Crystal	Case	Functional	Remark	Result
Si(100)-2×1 with the dangling bond of every dimer atom saturated by one H	etch step (*Si)2(*SiH)Si(CH3) + H2O(g) → (*Si)2Si(CH3)(OH) + *SiH2 (H2O breaking the Si-Si dimer bond), in-plane cell area of 1.18 nm²	RPBE//r2SCAN+rVV10	not checked against measurements	binding energy of the reactant to the surface (negative if bound) 0.06 eV; product energy minus the sum of the isolated reactant energies 0.01 eV
α-cristobalite SiO2(101) with 4.9 single silanols per nm²	reaction O-AlMeCl* + H2O → O-AlCl(OH)* + CH4 (co-reactant's ligand exchange; following O-H* + AlMe2Cl → O-AlMeCl* + CH4; the grafted Al is bonded to one O and one OH of the surface), 1.63 nm² cell	RPBE//r2SCAN+rVV10	not checked against measurements	binding energy before reaction (negative if bound) -0.81 eV; energy of reaction between isolated reactants and isolated products -1.35 eV; energy of the separated products relative to the separated reactants, at the best site found -1.55 eV; energy of reaction from isolated reactants to adsorbed products, before any product desorbs -1.27 eV; product desorption energy -0.09 eV